First-principles data

L11 CoPt (R-3m, rhombohedral), double counting: fixed, bands: r2scan, kelvin: 300
functional: r2SCAN+DMFT at 300 K with a fixed double counting, paramagnetic, with an assumed rate for phonons
DMFT-calculated dc resistivity in the PM phase at 300 K: 18 uOhm cm

D019 Co3Pt (P6_3/mmc, hexagonal), double counting: fixed, bands: r2scan, kelvin: 300
functional: r2SCAN+DMFT at 300 K with a fixed double counting, paramagnetic, with an assumed rate for phonons
DMFT-calculated dc resistivity in the PM phase at 300 K: 25 uOhm cm